Crystal  Symmetry  System  Method  Band gap by HSE06 with 35% exact exchange [eV]
K2AuSb  Cmcm  share: 35  HSE06 with 35% exact exchange  1.68